MoOBr$_{4}$* dissociation to MoOBr$_{3}$* and Br* on the Mo/N termination of β-Mo$_{2}$N(001)
functional: RPBE//rev-vdW-DF2
remark: this method puts whole depositions too far uphill
ΔE$_{rxn}$ (species adsorbed separately): -0.87 eV

monoclinic P21/c HfO$_{2}$ with 9.38% cation-site Ba doping and 4.69% of O sites vacant for charge compensation, fully relaxed, single Hf$_{29}$Ba$_{3}$O$_{61}$ SQS
functional: r2SCAN
remark: not checked against measurements; a more distorted form of the stress-free polar phase is lower
energy relative to the polar orthorhombic Pca2_1 phase: -60.8 meV per formula unit

aqueous Si(SiH$_{3}$)$_{2}$F-H + OH⁻ reaction (Si-H cleavage, Si cluster model), 1 M etchant, 3 more waters treated explicitly, associative channel
functional: ωB97M-V/C-PCM//B3LYP-D4
remark: this method missed its lab check
ΔG‡(25 °C, largest rise from reactants or any earlier minimum): 48.9 kJ mol⁻¹
log10 of the Eyring rate constant per bond (s⁻¹) at 25 °C and 1 M etchant: 4.2

dissociation of adsorbed CHNH$_{2}$ into adsorbed CHNH and H on Mo(111)
functional: harmonic transition-state theory on rev-vdW-DF2
remark: this method missed its lab check on barriers
log₁₀ of the forward rate constant k$_{f}$ (s⁻¹) at 200 °C: 7.7
log₁₀ of the forward rate constant k$_{f}$ (s⁻¹) at 300 °C: 8.7
log₁₀ of the forward rate constant k$_{f}$ (s⁻¹) at 400 °C: 9.4
log10 of the reverse rate constant in s⁻¹ at 300 °C, per site at unit coverages: 1.1

gas-phase reaction Al(MeCp)(CH3)2 → AlH(CH3)2 + cyclo[C(CH2)CHCHCHCH]
functional: PBE0-D3(BJ)
remark: the same calculation in ωB97M-V missed its lab check
enthalpy change for the reaction at 298 K: 208.9 kJ mol⁻¹
reaction entropy at 298 K and 1 bar: 168 J/(mol K)

Sc at the (10-12)[1-210] symmetric tilt grain boundary in hcp Ru, substituting for Ru, 2.92 solute atoms per nm²
functional: r2SCAN + Landauer transport
remark: this method missed its lab check on pure metals' clean boundaries; may not be converged
change in specific resistance relative to the clean grain boundary: 0.043 fΩ m²
AR: 0.587 fΩ m²
R̄: 50.5 %
areal Landauer conductance: 0.8605 ×10¹⁵ S/m²

5-layer MoS$_{2}$ with AbA BcB AbA CaC AcA stacking, anion positions in capital letters, lowest atomic plane first
functional: rev-vdW-DF2
remark: not checked against measurements
Δz between the facing atomic planes of layers 1 and 2 (bottom layer = 1): 3.018 Å
Δz between the facing atomic planes of layers 2 and 3 (bottom layer = 1): 3.016 Å
Δz between the facing atomic planes of layers 3 and 4 (bottom layer = 1): 3.017 Å
Δz between the facing atomic planes of layers 4 and 5 (bottom layer = 1): 3.042 Å

bare W(110) versus methylated amorphous SiO$_{2}$ (a model of SiOCH), with 2.8 Si-CH$_{3}$ and 1.4 OH per nm², initial uptake of bis(ethylcyclopentadienyl)ruthenium after the inhibitor (dimethylamino)trimethylsilane (100 Pa; a layer with a one-molecule gap in each cell wherever it stays, which leaves SiOCH with none), P$_{prec}$ = 10 Pa
functional: transition-state theory on r2SCAN+rVV10 (no better than guessing on published processes)
remark: this method missed its lab check on sticking probabilities; first steps on ideal surfaces, not a film's selectivity; one patch of a glass that a learned potential made; the slab may have a lower form; this approach missed its lab check on selectivity; uptake on SiOCH may be too high; uptake on W(110) may be too high
log10 of the W(110)/SiOCH uptake rate ratio at 250 °C: 18.6
log10 of the W(110)/SiOCH uptake rate ratio at 350 °C: 15.6

ZnO (P63mc), I1 stacking fault on (0001), under 3% compressive strain along the plane's normal, counting the work against that constant stress, repeated every 48 Å
functional: r2SCAN
remark: not checked against measurements
calculated band gap reduction: 0.033 eV
ΔE$_{VBM}$ (E$_{VBM}$ minus that of the perfect crystal): 0.019 eV
conduction band minimum relative to that of the pristine bulk: -0.014 eV

peroxo species hosting self-trapped holes (charge state +2) in amorphous In-Ga-Zn-O (cation composition 5:1:3), on atoms within a few Å of an O site at the top of the valence band, originally bonded to Zn at 1.98 Å, Ga at 1.99 Å, Zn at 2.16 Å, In at 2.16 Å, Fermi level at the conduction band minimum, against the perfect film
functional: HISS
remark: a learned potential made the glass; not checked against measurements, and a related check on crystals missed; one site in one model
E^f (q = +2): 3.23 eV

bimolecular gas-phase abstraction step H + BBr$_{3}$ → BBr$_{2}$ + HBr
functional: ωB97M-V//ωB97X-D3(BJ)
Eckart tunneling coefficient of the highest-lying transition state at 100 °C: 1.1
Eckart tunneling coefficient of the highest-lying transition state at 200 °C: 1
Eckart tunneling coefficient of the highest-lying transition state at 300 °C: 1
Eckart tunneling coefficient of the highest-lying transition state at 400 °C: 1

gas-phase dissociative ionization e⁻ + NbO(OMe)2 → Nb(OMe)2⁺ + O + 2 e⁻
functional: PBE0-D3(BJ)//ωB97X-D3(BJ)
remark: not checked against measurements
thermodynamic threshold (T = 0 K): 13.73 eV

free-standing (110) film of 11 cation layers cut from zinc blende (F-43m) GaN, orientation given in the axes of a 4.5 × 4.5 × 4.5 Å cell, both faces clean
functional: LDA on r2SCAN+rVV10 geometries
remark: not checked against measurements
surface energy σ (mean of both faces): 2.12 J m-2
ΔE vs. bulk WZ (P63mc): 356.1 meV per cation
energy of the crystal that it was cut from relative to the bulk wurtzite (P63mc) phase: 11.4 meV per cation
size of the vacuum-level shift from one face to the other: 0.00 eV

amorphous TiO$_{2}$ surface with an OH density of 4.1 nm⁻², dimethylbis(methylcyclopentadienyl)hafnium adsorbed, in-plane cell area 1.46 nm²
functional: r2SCAN+rVV10
remark: one patch of a glass that a learned potential made
shortest distance from the molecule's C to the surface's H: 1.98 Å
net molecular charge in the adsorbed state (Bader partitioning): 0.09 e

the gas-phase reaction Mg(acac)2(thf) → Mg(acac)2 + THF, acac: acetylacetonato, thf: tetrahydrofuran
functional: a collision-limit estimate on ωB97M(2)//PBE0-D3(BJ)
remark: not checked against measurements
upper-bound log10 k(p→∞) at 200 °C, with k in s⁻¹: 12.1

CH$_{3}$CCH$_{2}$(ads) → CH$_{2}$CCH$_{2}$(ads) + H(ads) on Si-terminated tetragonal WSi$_{2}$(112)
functional: rev-vdW-DF2
breaking C-H bond distance at the TS: 1.61 Å
magnitude of the imaginary vibrational wavenumber at the saddle point, slab kept rigid: 1060 cm⁻¹
Bader charge on the adsorbate in the transition state (net): -1.72 e
zero-point energy correction to the forward activation energy: -0.16 eV

Al$_{7}$BN$_{8}$ (#8), substitutional Y on the B site (Y$_{\mathrm{B}}$), ordered phase of the alloy
functional: r2SCAN with HSE06 band edges + a polaron self-interaction correction
remark: the carriers may be the host's own; less sure for a partly filled d or f shell; the host's gap may be too narrow
(1+/0) level relative to the valence band maximum: 0.14 eV
(1+/0) level's depth below the conduction band minimum: 4.95 eV

Mg-substituted wurtzite ZnO (16.7% cation-site substitution), biaxially strained (+3%) (0001) film, single Zn$_{40}$Mg$_{8}$O$_{48}$ SQS, coherent polarization reversal through the layered hexagonal phase
functional: r2SCAN
remark: the same calculation in r2SCAN+rVV10 missed its lab check; real films switch at far lower fields
theoretical intrinsic coercivity from the steepest slope of the polarization-reversal path, forward: 12.6 MV/cm
ideal coercive field from the steepest point of the switching energy profile, backward: 12.7 MV/cm

reaction SiH$_{2}$(GeH$_{3}$)-GeH$_{3}$ + HF + CH3COOH (aq, Si-Ge cleavage, SiGe cluster model), microsolvated by 3 additional H2O, c(preassociated etchant) = 1 mol/L, associative path
functional: PBE0-D3(BJ)/SMD//B3LYP-D4
remark: this method missed its lab check; in ωB97M-V/SMD it lies below a neighboring minimum, so is no barrier from that side
Gibbs energy of the Si–Ge cleavage transition state (TS2) at 25 °C measured from the reactants at infinite separation: 98.6 kJ mol⁻¹
relative Gibbs energy of the third transition state (hydrogen transfer, 25 °C, separated reactants = 0): 85.9 kJ mol⁻¹

pair of neutral Li and Y atoms in vacuum, lowest-energy state found, μ > 0 for Y(δ+) polarity
functional: scalar-relativistic r2SCAN
electric dipole moment μ(r = 1.4 Å): 1.81 D
electric dipole moment μ(r = 1.5 Å): 1.30 D
electric dipole moment μ(r = 1.6 Å): 0.80 D
electric dipole moment μ(r = 1.8 Å): -0.04 D
electric dipole moment μ(r = 2 Å): -0.52 D
electric dipole moment μ(r = 2.2 Å): -0.80 D

hydroxyl-terminated α-Al$_{2}$O$_{3}$(0001) at a bridging OH coverage of 15.3 nm⁻², C atom (in a molecule with no bond to the surface; bonded to H and 2 C) of intact adsorbed acetylacetone (enol), surface coverage 0.73 nm⁻²
functional: PBEsol ΔSCF on r2SCAN+rVV10 geometries
C 1s core ionization energy (relative to the vacuum level of the surface with no adsorbate, calibrated using one experimental peak): 289.39 eV

silicon, substitutional Tl impurity (Tl$_{\mathrm{Si}}$), charge -1, defect conc. 1E20 cm-3, w/o free-carrier scattering
functional: HSE06 (partly with r2SCAN force constants) + T-matrix and Boltzmann transport
remark: the same calculation in r2SCAN missed its lab check on dopants that give free carriers
lattice thermal conductivity κ$_{L}$ at 300 K in the mass-only approximation for defect scattering: 60.3 W/(m·K)
κ$_{L}$ (300 K, defect IFC perturbation only): 128 W/(m·K)

oxygen vacancy defect in an amorphous Al$_{2}$O$_{3}$ capacitor with top and bottom Mo(110) electrodes, in a-Al$_{2}$O$_{3}$, 3.3 Å from the outermost atomic plane of the electrode at interface 2, coordinated by 3 Al, 8.9×10¹³ cm⁻²
functional: HSE06
remark: one site in one model; includes a wider rearrangement of the stack; not checked against measurements
E$_{f}$(E$_{F}$,electrode) relative to molecular O$_{2}$: 5.47 eV
gettering energy of this site's O into interior interstitial sites of the electrode (negative = favorable): 5.07 eV
interface segregation energy of O from this site, nearer interface (negative if favourable): 1.75 eV

the gas-phase dissociative ionization e⁻ + InEtCl2 → InEtCl⁺ + Cl + 2 e⁻
functional: PBE0-D3(BJ)//ωB97X-D3(BJ)
remark: not checked against measurements
thermodynamic threshold (T = 0 K): 10.66 eV